With transition-state theory on rev-vdW-DF2//r²SCAN+rVV10, we obtain for the reaction Ru(C6H6)(chd) → C12H13Ru* + H* (by C-H scission; Ru(C6H6)(chd) = (benzene)(1,3-cyclohexadiene)ruthenium) at a full inhibitor layer of (dimethylamino)trimethylsilane (bound by SiMe3(NMe2) → SiC5H14N* + ½ H2; 1.9 per nm²) on clean ruthenium (0001) surface (surface cell area 1.57 nm², p = 10 Pa) (remark: not checked against measurements; assumes that the H is carried off; the inhibitors move aside, over an unknown barrier; with estimated vibrations) a log10 of the net rate per site in s⁻¹ at 150 °C, ignoring competing reactions of 1.9, a log10 of the net rate per site in s⁻¹ at 250 °C, ignoring competing reactions of 1.3 and a log10 of the net rate per site in s⁻¹ at 350 °C, ignoring competing reactions of 0.9.
Calculations on the reaction O-H* + Si3H8 → O-SiH(SiH3)2* + H2 on SiOCH, modeled as methylated amorphous SiO<sub>2</sub> with 2.8 Si-CH<sub>3</sub> and 1.4 OH per nm² (surface cell area 1.45 nm², p = 10 Pa) with transition-state theory on rev-vdW-DF2//r²SCAN+rVV10 (remark: this method missed its lab check on sticking probabilities; one patch of a glass that a learned potential made; the slab may have a lower form) yield a log10 of the net rate per site in s⁻¹ at 150 °C, ignoring competing reactions of -13.1, a log10 of the net rate per site in s⁻¹ at 250 °C, ignoring competing reactions of -10.7, a log10 of the net rate per site in s⁻¹ at 350 °C, ignoring competing reactions of -9.1 and a log10 of the net rate per site in s⁻¹ at 450 °C, ignoring competing reactions of -7.9.
With transition-state theory on r²SCAN+rVV10, we obtain for the reaction RuO4 → RuO3* + O* at a full inhibitor layer of trimethoxy(phenyl)silane (bound by SiPh(OMe)3 → SiC8H11O2* + CH3O*; 1.1 per nm²), less one molecule per cell, on bare TiN(100) (1.78 nm² cell, gas at 10 Pa) (remark: not checked against measurements; an unconfirmed saddle; other bonds change too; with estimated vibrations) a log10 of the net rate per site in s⁻¹ at 150 °C, ignoring competing reactions of 4.3, a log10 of the net rate per site in s⁻¹ at 250 °C, ignoring competing reactions of 4.3 and a log10 of the net rate per site in s⁻¹ at 350 °C, ignoring competing reactions of 4.2.
With transition-state theory on rev-vdW-DF2//r²SCAN+rVV10, we obtain for the reaction Hf(MeCp)2Me(OMe) → C14H19HfO* + H* (by C-H scission; Hf(MeCp)2Me(OMe) = methoxo(methyl)bis(methylcyclopentadienyl)hafnium) at a full inhibitor layer of pyridine (bound by pyridine → C5H4N* + ½ H2; 4.7 per nm²), less one molecule per cell, on clean tungsten (110) surface (surface cell area 1.48 nm², p = 10 Pa) (remark: not checked against measurements; a product has no bond to the surface, and might desorb; assumes that the H is carried off; the reference layer relaxed to a lower form; with estimated vibrations) a log10 of the net rate per site in s⁻¹ at 150 °C, ignoring competing reactions of -10.8, a log10 of the net rate per site in s⁻¹ at 250 °C, ignoring competing reactions of -9.6 and a log10 of the net rate per site in s⁻¹ at 350 °C, ignoring competing reactions of -8.7.
Calculations on the reaction [C2H3O2]* + Ru(cymene)(chd) → [C2H3O2]Ru(cymene)* + chd (Ru(cymene)(chd) = (1,3-cyclohexadiene)(p-cymene)ruthenium) at a full inhibitor layer of acetic acid (bound by AcOH + NH2* → C2H3O2* + NH3; 4.3 per nm²), less one molecule per cell, on amorphous Si3N4 with 4.3 NH2 and 4.3 NH per nm² (1.16 nm² cell, gas at 10 Pa) with transition-state theory on rev-vdW-DF2//r²SCAN+rVV10 (remark: not checked against measurements; from a constrained structure, not a true saddle; its edge-sharing tetrahedra may be unusually reactive; one patch of a glass that a learned potential made; the slab has a lower form; the true top may be higher; with estimated vibrations) yield a log10 of the net rate per site in s⁻¹ at 150 °C, ignoring competing reactions of -29.2, a log10 of the net rate per site in s⁻¹ at 250 °C, ignoring competing reactions of -23.8 and a log10 of the net rate per site in s⁻¹ at 350 °C, ignoring competing reactions of -20.1.
With transition-state theory on optB88-vdW//r²SCAN+rVV10, we obtain for the reaction [C5H7O2]* + MoOF4 → F* + [C5H7O2]MoOF3* at a full inhibitor layer of acetylacetone (enol) (bound by Hacac + OH* → C5H7O2* + H2O; 3.6 per nm²), less one molecule per cell, on OH-terminated amorphous Al<sub>2</sub>O<sub>3</sub> (7.2 OH nm⁻²) (surface cell area 1.11 nm², p = 10 Pa) (remark: not checked against measurements; one patch of a glass that a learned potential made; the product can fall back, so it assumes a further step that takes 1 s; the slab has a lower form; with estimated vibrations) a log10 of the net rate per site in s⁻¹ at 250 °C, ignoring competing reactions of -14.0, a log10 of the net rate per site in s⁻¹ at 400 °C, ignoring competing reactions of -14.1 and a log10 of the net rate per site in s⁻¹ at 550 °C, ignoring competing reactions of -14.1.
Calculations on the reaction O-H* + Hf(MeCp)2Me(OMe) → O-Hf(MeCp)2Me* + MeOH (Hf(MeCp)2Me(OMe) = methoxo(methyl)bis(methylcyclopentadienyl)hafnium) at a full inhibitor layer of butylphosphonic acid (bound by BuPO3H2 + OH* → PC4H10O3* + H2O; 3.3 per nm²) on OH-terminated amorphous HfO<sub>2</sub> (6.7 OH nm⁻²) (surface cell area 1.19 nm², p = 10 Pa) with transition-state theory on optB88-vdW//r²SCAN+rVV10 (remark: not checked against measurements; a spectator ligand has slipped on or left its metal; no saddle was found; one patch of a glass that a learned potential made; the products lie above the transition state; with estimated vibrations) yield a log10 of the net rate per site in s⁻¹ at 150 °C, ignoring competing reactions of -26.6, a log10 of the net rate per site in s⁻¹ at 250 °C, ignoring competing reactions of -21.9 and a log10 of the net rate per site in s⁻¹ at 350 °C, ignoring competing reactions of -18.7.
Calculations on the reaction [C4H9S]* + Mo(NtBu)2(NMe2)2 → NMe2* + [C4H9S]Mo(NtBu)2(NMe2) (Mo(NtBu)2(NMe2)2 = bis(tert-butylimido)bis(dimethylamido)molybdenum) at a full inhibitor layer of butanethiol (bound by BuSH → C4H9S* + ½ H2; 5.9 per nm²), less one molecule per cell, on clean molybdenum (110) surface (surface cell area 1.54 nm², p = 10 Pa) with transition-state theory on optB88-vdW//r²SCAN+rVV10 (remark: not checked against measurements; an inhibitor lifts off the surface, over an unknown barrier; from a constrained structure, not a true saddle; its electronic state is in doubt; the final products' energy is unknown; with estimated vibrations) yield a log10 of the net rate per site in s⁻¹ at 150 °C, ignoring competing reactions of -65.7, a log10 of the net rate per site in s⁻¹ at 250 °C, ignoring competing reactions of -54.3 and a log10 of the net rate per site in s⁻¹ at 350 °C, ignoring competing reactions of -46.6.
With transition-state theory on r²SCAN+rVV10, we obtain for the reaction [C4H9S]* + Hf(MeCp)2Me(OMe) → Me* + [C4H9S]Hf(MeCp)2(OMe)* (Hf(MeCp)2Me(OMe) = methoxo(methyl)bis(methylcyclopentadienyl)hafnium) at a full inhibitor layer of butanethiol (bound by BuSH → C4H9S* + ½ H2; 6.1 per nm²) on clean copper (111) surface (surface cell area 1.48 nm², p = 10 Pa) (remark: not checked against measurements; a higher saddle may lie on the way; a product has no bond to the surface, and might desorb; a surface atom is drawn up, over an unknown barrier; an inhibitor lifts off the surface, over an unknown barrier; from a constrained structure, not a true saddle; includes a rearrangement of the surface; the product can fall back, so it assumes a further step that takes 1 s; the top may be a constrained point on the way into the layer; with estimated vibrations) a log10 of the net rate per site in s⁻¹ at 150 °C, ignoring competing reactions of -31.5, a log10 of the net rate per site in s⁻¹ at 250 °C, ignoring competing reactions of -28.4 and a log10 of the net rate per site in s⁻¹ at 350 °C, ignoring competing reactions of -26.3.